| Crystal | Symmetry | Case | Method | Remark | Result |
|---|---|---|---|---|---|
| monoclinic CaLaMn2O6 | P21/m | - | r2SCAN | - | volume 11.2 Å³/atom |
| cubic PF3 (trifluorophosphine) | P213 | - | r²SCAN+D4 | - | density 2.03 g/cm³; energy above competing phases 42 meV/atom |
| BaAgRuO5 | Imma | - | r2SCAN | - | density 6.23 g/cm³; energy above competing phases 19 meV/atom; cohesive energy 4.56 eV/atom; states at Fermi level 0.19 per eV per atom |
| trigonal Ti2HgB2F2 | P-3m1 | - | r²SCAN+rVV10 | - | volume 12.6 Å³/atom |
| monoclinic KPrGeSe4 | P21 | - | PBE | 4f levels left out | theoretical least direct gap 1.63 eV |
| Nd3FeO6 | Cmc21 | - | r²SCAN+U | - | volume 15.0 Å³/atom |
| tetragonal Rb4Sn9 | I4mm | - | mBJ | - | theoretical band gap in mBJ 1.74 eV |
| Li2Fe3O5 | P1 | element: Fe | r²SCAN, contact part | - | contact hyperfine field at Fe 31.2 T |